According to r²SCAN, a W atom occupying a Mo lattice site (W_Mo) (next to 5 S and 1 Se) in Mo2V2S7Se (P1, No. 1) (1 out of 4) has a DOS near EF (about ±0.4 eV) of 0.506 states/eV per atom.